DFT results

At the r2SCAN level, Na₂Cm(CO₃)(PO₄) [No. 11] shows a net magnetisation of 0.00 μB per formula unit.

At the r²SCAN+rVV10 level, Tl3CmBr6 [P21/c] shows a net magnetisation of 7 μB per formula unit and a magnetization of 0.23 T.

At the r2SCAN level, MgPtCm₂O₆ [No. 14] shows a net magnetisation of 0.00 μB per formula unit.

According to r2SCAN, CsCmW₂O₈ [No. 15] has a net magnetisation of 0.00 μB per formula unit.